Crystal & Space group & Method & Volume [Å³ per atom] \\
\hline
AgPb$_{3}$ & Pm-3m, no. 221 & PBE+D3 & 28 \\